Calculated properties

compound	space group	theory	E_f [eV per atom]
CrZn4	I4/m	r²SCAN	0.03
K2CeHfS4	P2/m	r²SCAN+rVV10	-1.88
Sc3Zn2Al2	C2/m	r²SCAN	-0.40
Sr6Ag5Ga	Immm	r²SCAN	-0.26
Nb12PtSn3	Pmmm	r²SCAN	-0.27
Sr2CuIn3	Cm	r²SCAN	-0.45
MnNiGe	P4/nmm	r²SCAN	-0.29
PdAg6Au5	C2/m	r²SCAN	-0.08
La2YCo2	C2/c	r²SCAN	0.04
CaPtV2O8	P-3m1	r²SCAN	-2.19
Li4NBr	R-3m	r²SCAN	-0.89
FeGeAsO	Pmc2_1	r²SCAN	-0.42
Y2ScCu4Ge2Si2	Immm	r²SCAN	-0.66
CaLaAu2	Fm-3m	r²SCAN	-0.87
Tl2Pb3ThTe6	C2/m	r²SCAN+rVV10	-0.69
CsRb2UF6	R3	r²SCAN+U	-3.32
CrZn15	P-6m2	r²SCAN	0.00
C14H10ClN3Pd	C2/c	r²SCAN+rVV10	-0.01
C14H8N2O4	Pc	r²SCAN+rVV10	-0.26
Ba2YSe3	P-3m1	r²SCAN+rVV10	-2.25
Rb3LaSc2Te6	C2/m	r²SCAN+rVV10	-1.55
Na2PuHfS4	P2/m	r²SCAN	-1.79
Sc6MgZr3	P21/m	r²SCAN	0.03
Fr2Pb3I8	C2/m	r²SCAN+rVV10	-1.01
Ca3Zn3Ga8	Immm	r²SCAN	-0.40
K2AuH	Cmcm	r²SCAN+rVV10	-0.25
RbBeBr3	C2/m	r²SCAN+rVV10	-1.54
Rb3TlPa2Se6	C2/m	r²SCAN+rVV10	-1.48
RbGeBrF2	P21/m	r²SCAN+rVV10	-2.16
Ti3Ir2Cu	Cmmm	r²SCAN	-0.70
Ti5WMn6	Cmmm	r²SCAN	-0.10
Na6NiCl8	Fm-3m	r²SCAN+U	-1.87